DFT results

[r2SCAN molecular dynamics] hydroxylated monoclinic HfO2(-111), with 2.3 terminal OH and 2.3 bridging OH per nm², then modified (added HCl: 6.1 per nm²), recoil ejection of HCl from the surface, kick along the outward normal to the group HCl as a whole, which has no covalent bonds to the surface and whose Cl is outermost, 1.31 nm² cell at 0 K (remark: not checked against measurements): estimated asymptotic outward kinetic energy of HCl for an initial recoil energy of 0.3374 eV = 0.01 eV, estimated asymptotic outward kinetic energy of HCl for an initial recoil energy of 0.4975 eV = 0.17 eV, estimated asymptotic outward kinetic energy of HCl for an initial recoil energy of 0.8292 eV = 0.50 eV